Q: What does Boltzmann equation in r2SCAN, with Sr's mass set to 300 give for monoclinic SrMo5O8 (space group P2_1/c) (temperature: 300, mass of: Sr, mass: 300.0)?
A: The lattice thermal conductivity in its best direction at 300 K by the Boltzmann equation in r2SCAN, with one element's mass changed is 7.16 W/(m K), the lattice thermal conductivity in its worst direction at 300 K by the Boltzmann equation in r2SCAN, with one element's mass changed is 3.98 W/(m K), the ratio of the best direction's lattice thermal conductivity to the worst's at 300 K by the Boltzmann equation in r2SCAN, with one element's mass changed is 1.80, the mean lattice thermal conductivity with one isotope of each element at 300 K by the Boltzmann equation in r2SCAN, with one element's mass changed is 5.48 W/(m K), the mean width of the phonons, as a share of their frequency, at 300 K by the Boltzmann equation in r2SCAN, with one element's mass changed is 0.76 % and the share of the lattice thermal conductivity that is tunnelling between modes at 300 K by the Boltzmann equation in r2SCAN, with one element's mass changed is 5.85 %.

Task: estimate the Boltzmann equation in r2SCAN result for monoclinic HgCd5O6 (space group C2/m).
Answer: mean width of the phonons, as a share of their frequency, in r2SCAN at 300 K 7.7 %

Q: What does DFT-r2SCAN give for orthorhombic Pr4Mg5Ge6 (space group Cmc2_1)?
A: The formation energy is -0.71 eV/atom.

Task: estimate the r2SCANh, of the electrons alone, at long wavelengths result for Ca3Al2Ge3O12 (space group Ia-3d).
Answer: birefringence 0.000 and refractive index 1.786
Experimentally, Ca3Al2Ge3O12 (Ia-3d) has a refractive index of 1.796 (at 589 nm).

Task: estimate the r2SCAN+rVV10 result for Sr8P5I (space group I-4).
Answer: volume 29.2 Å³/atom

Q: What does AMSET without the carriers' screening of phonons (r2SCAN's bands fitted to HSE06's, with spin-orbit coupling) give for 2H-indium(II) selenide (space group P6_3/mmc)?
A: The share of polar phonons in the pure crystal's scattering of holes at 300 K is 94 %, the ratio of the best axis's peak power factor with holes at 300 K by AMSET to the worst axis's at that doping is 7.2, the peak power factor with holes at 300 K by AMSET along the best axis is 13.9 μW/(cm K²), the conductivity with 10¹⁹ holes per cm³ at 300 K by AMSET is 95 S/cm and the mobility with 10¹⁹ holes per cm³ at 300 K by AMSET is 59 cm²/(V s).

Q: What does r2SCAN+rVV10 give for tetragonal NaSrHg (space group I4/mmm)?
A: The bulk modulus is 23 GPa.

Task: estimate the DFT-HSE06 result for cubic SrCu3Sn4O12 (space group Im-3).
Answer: share of the heat-carrying phonons' scattering that is by four-phonon collisions at 300 K by the Boltzmann equation in HSE06 5.3 %

Task: estimate the DFT-r2SCAN result for a (010)-oriented triclinic K4ZnW3O12 surface (space group P-1).
Answer: surface energy 0.29 J/m2

Task: estimate the r2SCAN+rVV10 result for rhombohedral HgCd4Se5 (space group R3m).
Answer: lattice thermal conductivity along a at 300 K by the Boltzmann equation in r2SCAN 1.52 W/(m K), lattice thermal conductivity along b at 300 K by the Boltzmann equation in r2SCAN 1.52 W/(m K), lattice thermal conductivity along c at 300 K by the Boltzmann equation in r2SCAN 0.84 W/(m K), free path beyond which half of the heat is carried at 300 K by the Boltzmann equation in r2SCAN 13.0 nm, mean lattice thermal conductivity with one isotope of each element at 300 K by the Boltzmann equation in r2SCAN 1.31 W/(m K) and share of the heat-carrying phonons' scattering that is by four-phonon collisions at 300 K by the Boltzmann equation in r2SCAN 40.9 %

Q: What does MS2 give for cubic Cu4(SO4)Te (space group P2_13)?
A: The density is 5.88 g/cm³.

Task: estimate the DFT-HSE06 result for triclinic Cs2Li2TiO4 (space group P-1).
Answer: computed least direct gap 5.70 eV